| Formula | Symmetry | Case | Method | Remark | E_surf [J m⁻²] |
|---|---|---|---|---|---|
| SrCaGe | Pnma | (101) surface | DFT-r2SCAN | - | 0.74 |
| LaIr2O6 | P-31m | (0001) face | DFT-r2SCAN | - | 1.02 |
| MnP-type IrSi | Pnma | (010) surface | DFT-r2SCAN | - | 2.04 |
| Bi2TiO5 | Cmc21 | (100) face | DFT-r2SCAN | - | 0.75 |
| HgGeS | P21/m | (100) surface | r2SCAN+rVV10 | perhaps lowered by a distortion | 0.26 |
| MgCoGa | Imma | (031) face | DFT-r2SCAN | - | 1.34 |
| skutterudite cobalt triarsenide | - | (110) face, no spin | r2SCAN+rVV10 | - | 1.52 |
| Hf2GaSi | P21/m | (012) face | DFT-r2SCAN | - | 1.75 |
| Zr3ZnS | Cmcm | (023) face | DFT-r2SCAN | - | 1.49 |
| Mg3Rh4Pb | R-3m | (01-18) face | DFT-r2SCAN | - | 1.58 |
| BeIn2Te4 | I-4 | (100) face | r2SCAN+rVV10 | - | 0.52 |
| Fe5Co4Ge | C2/m | (010) face | DFT-r2SCAN | - | 2.41 |